DFT results

r²SCAN+rVV10 run on monoclinic Fr2Rb3H5 (space group C2/m) finished: mean Bader basin volume V_Bader of Fr = 47.9 Å^3, mean Bader basin volume V_Bader of Rb = 31.5 Å^3, mean Bader basin volume V_Bader of H = 20.2 Å^3
r2SCAN run on Mg3Ga13 (space group Amm2) finished: unscreened plasma frequency = 6.92 eV, √⟨v_F²⟩ = 9.72 ×10⁵ m/s, λ × ρ_0 = 10.7 ×10⁻¹⁶ Ω m², lowest Drude plasma frequency = 6.75 eV, maximum Drude plasma frequency = 7.05 eV, product of resistivity and electron mean free path along the most favourable axis = 10.5 ×10⁻¹⁶ Ω m²
r2SCAN run on monoclinic La4NiSn2 (space group P2_1/m) finished: DOS at E_F = 0.60 per eV per atom
r2SCAN run on orthorhombic Ca6ZnGa5 (space group Cmmm) finished: formation enthalpy = -0.4 eV per atom